Simulation summary

formula	space group	theory	result	experiment
BiSeO	I4/mmm	PBEsol	lattice parameter along the a axis 3.976 Å; unit cell dimension c 15.38 Å; ρ 8.306 g/cm3; ⟨dNN⟩ 2.354 Å; d_min(Se–first shell) 2.355 Å; largest Se–ligand distance in the first coordination shell 2.355 Å	-
AgBr3Cl3Na2Tl	P1, no. 1	r2SCAN	lattice parameter along the a axis 6.999 Å; lattice parameter b 7.086 Å; ρ 4.268 g/cm3; ⟨dNN⟩ 2.700 Å	-
Ag3Te4V	P-43m, no. 215	HSE06	lattice parameter along the a axis 6.495 Å; ρ 5.362 g/cm3; ⟨dNN⟩ 2.638 Å; d_min(Ag–first shell) 2.743 Å; largest Ag–ligand distance in the first coordination shell 2.743 Å	-
LuSi	Cmcm	r2SCAN	lattice parameter along the a axis 4.136 Å; lattice parameter b 10.23 Å; unit cell dimension c 3.749 Å; ρ 8.501 g/cm3; ⟨dNN⟩ 2.668 Å	a = 4.15, c = 3.75 Å (on the paper's own axes), density 8.461 g/cm³ (X-ray)